First-principles data

Q: What does DFT (PBEsol) give for CuAgO (Cmme) (remark: doubtful: it relaxed to a cell whose proportions differ from the given one's by over 8%)?
A: The energy of mixing from Cu2O and Ag2O in the Pn-3m structure is -28.21 meV/atom.